Calculated properties

[HSE06 hybrid DFT] PdAl2 [Fm-3m], Pd-site W (W_Pd), 1 in 16 (remark: doubtful): average DOS within approximately ±0.4 eV of the Fermi level = 0.311 states/eV per atom
[HSE06 hybrid DFT] CaCo2BP [I4mm], Co-site Mn (Mn_Co), 1 in 10: average DOS within approximately ±0.4 eV of the Fermi level = 0.261 states/eV per atom
[HSE06 hybrid DFT] La4SbSe3 [I4/mmm]: average DOS within approximately ±0.4 eV of the Fermi level = 0.438 states/eV per atom
[HISS] SnGeIn4Se8 [R3m]: average DOS within approximately ±0.4 eV of the Fermi level = 0.156 states/eV per atom
[r2SCAN meta-GGA] SrAg5Al7 [Cm], neutral interstitial H atom (H_i), 26-atom cell: average DOS within approximately ±0.4 eV of the Fermi level = 0.234 states/eV per atom
[DFT (PBEsol)] MgLaRhSi2 [F222] (remark: doubtful: it relaxed to a cell whose proportions differ from the given one's by over 8%): average DOS within approximately ±0.4 eV of the Fermi level = 0.491 states/eV per atom, Hill-averaged shear modulus GH = 62.76 GPa, polycrystalline Young's modulus (Hill) = 158.7 GPa, elastic constant C11 = 164.4 GPa, elastic constant C12 = 88.16 GPa, elastic constant C13 = 77.51 GPa
[r2SCAN meta-GGA] β-Ti3Au [Pm-3n] (remark: doubtful: the average over energy may be far from the value at the Fermi level itself, and can even change the other way): average DOS within approximately ±0.4 eV of the Fermi level = 1.002 states/eV per atom
[HSE06 hybrid DFT] GdCu2O4 [I41/a], neutral H interstitial, 28-atom cell: average DOS within approximately ±0.4 eV of the Fermi level = 0.047 states/eV per atom, near-EF spin polarization = 99.92 %, net spin magnetization integrated over the cell = 33 Bohr magnetons, maximum site-projected spin moment = 6.955 Bohr magnetons
[AM05] Pd2AuSi4 [R-3m], neutral Pd-on-Si antisite defect (Pd_Si) (6-fold site), 28-atom cell: average DOS within approximately ±0.4 eV of the Fermi level = 0.353 states/eV per atom
[optPBE-vdW] AlB2 [P6/mmm]: average DOS within approximately ±0.4 eV of the Fermi level = 0.128 states/eV per atom
[SG4] MgHfPd2 [Fm-3m]: average DOS within approximately ±0.4 eV of the Fermi level = 0.593 states/eV per atom
[DFT (PBEsol)] RuPtNiAl3 [P4mm], Pt-site Pb (Pb_Pt), 1 in 4: average DOS within approximately ±0.4 eV of the Fermi level = 0.377 states/eV per atom
[BEEF-vdW] CrWB2 [I41md]: average DOS within approximately ±0.4 eV of the Fermi level = 0.559 states/eV per atom, mixing energy relative to CrB and WB in the I41/amd structure = 6.067 meV per atom
[rMS-RPBEl] CuRhGe [P-62m]: average DOS within approximately ±0.4 eV of the Fermi level = 0.261 states/eV per atom
[r2SCAN meta-GGA] Au3Mg2Cu2 [I4mm]: average DOS within approximately ±0.4 eV of the Fermi level = 0.296 states/eV per atom
[DFT (PBEsol)] FeCoNi [Imm2], Ni-site Al (Al_Ni), 1 in 9: average DOS within approximately ±0.4 eV of the Fermi level = 1.136 states/eV per atom, near-EF spin polarization = -41.33 %, net spin magnetization integrated over the cell = 40.43 Bohr magnetons, maximum site-projected spin moment = 2.495 Bohr magnetons
[r2SCAN meta-GGA] AuSb [Fm-3m], neutral Sb-on-Au antisite defect (Sb_Au), 32-atom cell (remark: doubtful): average DOS within approximately ±0.4 eV of the Fermi level = 0.503 states/eV per atom
[DFT-LDA] Ge5Sb3 [Pm-3m] (remark: doubtful): average DOS within approximately ±0.4 eV of the Fermi level = 0.476 states/eV per atom, Hill-averaged shear modulus GH = 35.87 GPa, polycrystalline Young's modulus (Hill) = 92.23 GPa, Poisson's ratio (Hill) = 0.286, longitudinal sound velocity vl (polycrystalline) = 4.182 km s⁻¹, aggregate shear-wave velocity VS = 2.291 km s⁻¹
[DFT (PBEsol)] UO2 [Fm-3m], O-site H (H_O), 1 in 16 (remark: doubtful): average DOS within approximately ±0.4 eV of the Fermi level = 1.491 states/eV per atom, near-EF spin polarization = 84.96 %
[r2SCAN meta-GGA] Ni3PdAl4Pb4 [P-43m]: average DOS within approximately ±0.4 eV of the Fermi level = 0.330 states/eV per atom
[HSE06 hybrid DFT] MnCo2Al3 [P4/mmm], neutral Al-on-Mn antisite, 24-atom cell: average DOS within approximately ±0.4 eV of the Fermi level = 0.270 states/eV per atom, near-EF spin polarization = -10.78 %, net spin magnetization integrated over the cell = 15.86 Bohr magnetons, maximum site-projected spin moment = 3.571 Bohr magnetons
[r2SCAN+rVV10] MgZr2N3 [Pnma], Mg-site Co (Co_Mg), 1 in 8: average DOS within approximately ±0.4 eV of the Fermi level = 0.170 states/eV per atom, near-EF spin polarization = -4.97 %, net spin magnetization integrated over the cell = 2.337 Bohr magnetons, maximum site-projected spin moment = 2.091 Bohr magnetons
[DFT (PBEsol)] LiPoSeS [F222]: average DOS within approximately ±0.4 eV of the Fermi level = 0.227 states/eV per atom
[HSE06 hybrid DFT] NiAs-type CoSb, (11-20) face, 5.7 Å film: average DOS within approximately ±0.4 eV of the Fermi level = 0.355 states/eV per atom, near-EF spin polarization = 10.90 %, maximum site-projected spin moment = 1.834 Bohr magnetons